* ordered In0.25Ga0.75P0.5Sb0.5 (R3m), neutral v_Sb center (next to 1 Ga and 3 In), simulation box of 32 atoms: M06-2X (remark: doubtful) total spin moment m_s of the cell 0.500 μ_B, largest on-site spin moment 0.169 μ_B
* wolframite-type MgWO4 (P2/c), Br substituting for O (next to 1 W), 1 in 16: MS0 total spin moment m_s of the cell 0.999 μ_B, largest on-site spin moment 0.704 μ_B
* Mg3Cd3Se4Te2 (P3m1), Bi_Se center (site 1 of 4), 1-in-16 replacement: r2SCAN+D3(BJ) (remark: doubtful: the moment doesn't fit the electron count, so bands are partly filled on this k-mesh) total spin moment m_s of the cell 0.778 μ_B, largest on-site spin moment 0.232 μ_B
* ordered Cd0.5Zn0.5O (Cm), Cu_Cd center (site 2 of 2), x_Cu = 25%: PBEsol+U total spin moment m_s of the cell 1 μ_B, largest on-site spin moment 0.658 μ_B
* Ge2Si (P31m), neutral v_Ge center (next to 4 Ge), simulation box of 36 atoms: B3PW91 (remark: doubtful) total spin moment m_s of the cell 0.000 μ_B
* Ag2HgSiSe2Te2 (C2), Al substituting for Hg, 1 in 4: DFT (r2SCAN) (remark: doubtful) total spin moment m_s of the cell 0.452 μ_B, largest on-site spin moment 0.072 μ_B
* Rb2CrH5 (P4/mmm), neutral v_Rb center, simulation box of 32 atoms: r2SCAN+rVV10 (remark: not the ground state) total spin moment m_s of the cell 11 μ_B, largest on-site spin moment 2.206 μ_B
* La2ScFeO6 (P-1), neutral v_La center, simulation box of 30 atoms: DFT (PBEsol) (remark: not the ground state) total spin moment m_s of the cell 10 μ_B, largest on-site spin moment 2.950 μ_B